Calculated properties

ordered K2AuSb0.5As0.5 in Amm2, #38 was studied in r2SCAN+rVV10, where its effective mass of holes in the c direction equals 1.6 mₑ, its hole mass along the a-axis equals 1.6 mₑ and its effective hole mass parallel to b equals 3.7 mₑ.

Na3HoSi2O7 in P63/m, #176 was studied in r2SCAN meta-GGA, where its m* of holes parallel to the (001) plane equals 43 mₑ and its effective mass of holes in the c direction equals 13 mₑ.

Within r2SCAN+rVV10, CsS2 in I-42d, #122 is found to have a m* of holes parallel to the (001) plane of 8.3 mₑ and an effective mass of holes in the c direction of 2.4 mₑ.

Within r2SCAN+rVV10, LaAuS2 in Pc, #7 is found to have an effective hole mass 11° away from the [10−1] direction of 0.69 mₑ, an effective hole mass parallel to b of 1.3 mₑ and a hole effective mass at 21° from the c* axis of 1.9 mₑ.